r2SCAN, intrinsic part, bands filled at 300 K predicts that HfCuGa (P63/mmc) (remark: two meshes differ by 9) has a r2SCAN spin Hall conductivity with spin polarization parallel to the spin current of 13 ħ/e S/cm.
r2SCAN, intrinsic part, bands filled at 300 K gives PdAu2Ga3 (Pmc2_1) a r2SCAN spin Hall conductivity with spin polarization parallel to the spin current of 95 ħ/e S/cm and a r2SCAN SHC of 38 ħ/e S/cm.